At the r2SCAN+rVV10 level, Li₂SO₄ [I4/m] shows a min. optical phonon freq. (Γ point) of 80 1/cm and a maximum zone-center phonon frequency with LO-TO splitting of 1218 1/cm.
According to r2SCAN, from the optical spectrum, YZn5 [P6/mmm] has a plasma frequency of the conduction electrons of 5.37 eV.